{"compound": "monoclinic hafnium oxide", "space_group": "P21/c, #14", "system": "Lu dopant on a Hf site paired with interstitial Cu, charge +1, spin 1/2, about C1 symmetry, nucleus: O with 1 Cu at 1.91 Å and 3 Hf at 2.13 to 2.19 Å, 1.91 Å from the atom with the most spin", "method": "r²SCAN on HSE06 geometries", "remark": "in a test radical the isotropic part was over 25% off the all-electron value", "¹⁷O isotropic hyperfine coupling constant [MHz]": -36.8, "uniaxial hyperfine constant b of the oxygen-17 nucleus (A∥ = a + 2b) [MHz]": -18.7}
{"compound": "alpha-alumina", "space_group": "R-3c, #167", "system": "Si dopant on an Al site paired with an O self-interstitial, charge 0, spin 1/2, about C1 symmetry, nucleus: O with 4 Al at 1.86 to 1.98 Å, 4.04 Å from the atom with the most spin", "method": "DD-PBE0 on HSE06 geometries", "remark": "this charge is never the stable one", "¹⁷O isotropic hyperfine coupling constant [MHz]": -19.2, "uniaxial hyperfine constant b of the oxygen-17 nucleus (A∥ = a + 2b) [MHz]": -4.92, "eQV_zz/h at the ¹⁷O nucleus [MHz]": 2.16, "spin-up minus spin-down electron count in the atom's Voronoi cell [electrons]": 0.026}
{"compound": "HZO", "space_group": "Pc, #7", "system": "La dopant on a Hf site paired with a Ta dopant on a Hf site, polar orthorhombic phase, Hf and Zr in alternate (001) planes, charge -1, spin 1/2, about C1 symmetry, nucleus: O with 1 Ta at 2.14 Å, 2 Zr at 2.15 to 2.26 Å and 1 Hf at 2.26 Å, 2.14 Å from the atom with the most spin", "method": "DD-PBE0 on HSE06 geometries", "¹⁷O isotropic hyperfine coupling constant [MHz]": 1.73, "uniaxial hyperfine constant b of the oxygen-17 nucleus (A∥ = a + 2b) [MHz]": -3.88, "eQV_zz/h at the ¹⁷O nucleus [MHz]": 0.91, "spin-up minus spin-down electron count in the atom's Voronoi cell [electrons]": 0.044}